Computed values

crystal & space group & case & theory & remark & ΔΦ relative to the clean surface [eV] \\
\hline
cubic TiN & Fm$\bar{3}$m & Cu adatom on the (100) surface, Cu adsorbed in the middle of the terrace on unreconstructed vicinal (501), binding to 2 terrace Ti, 10.5 Å wide terraces, one Cu every 8.4 Å along the [010] step direction & PBEsol & converged only to about 0.04 eV & 0.59 \\